Computed values

TiRh7 intermetallic in Fm-3m, (001) plane strained biaxially by +3%, remaining dimensions unchanged by HSE06 -> theoretical E_gap 0.0 eV
Ba4P2FBr in P2/m by rev-vdW-DF2 (remark: doubtful) -> CBM effective mass 0.48 m₀
niobium titanium carbide NbTi5C6 in P-3m1 by AM05 (remark: doubtful: it includes the strain energy of another functional's geometry) -> E_f -0.8 eV atom⁻¹
SiSbSe3 in R-3 by optB86b-vdW -> E_f -0.3 eV atom⁻¹
InGaAl2Sb4 in I-4 by GGA-PBEsol -> wavenumber of the lowest-lying optical phonon at the Brillouin zone centre (negative if imaginary) 49.36 cm^-1
ruthenium oxide Ru2O3 in R-3c by r2SCAN+D3(BJ)-ATM -> volume 10 Å³ per atom
lithium scandium oxide LiScO2 in I4_1/amd by GGA-PBEsol -> wavenumber of the lowest-lying optical phonon at the Brillouin zone centre (negative if imaginary) 150.0 cm^-1
PdPtAuCu2 intermetallic in Cm by BEEF-vdW -> E_f -0.1 eV atom⁻¹
Al4N2PSb in Pm by GGA-PBEsol (remark: doubtful) -> λ 0.751, electron mean free path at 300 K 8.255 nm
Ta3Pt4Cu intermetallic in Pmmm by GGA-PBEsol -> wavenumber of the lowest-lying optical phonon at the Brillouin zone centre (negative if imaginary) 59.87 cm^-1
molybdenum vanadium carbide Mo2VC in P6_3/mmc by r2SCAN+D3(BJ) -> DOS near EF (about ±0.2 eV) 0.559 states/eV per atom, spin polarization around the Fermi energy 22.68 %, largest atomic spin magnetic moment 1.158 μB
Ba2Ag2S2Se in C2/m, +3% biaxial strain in the (001) plane, other dimensions held by SevenNet-l3i5 (machine-learned potential) -> wavenumber of the lowest-lying optical phonon at the Brillouin zone centre (negative if imaginary) 41.24 cm^-1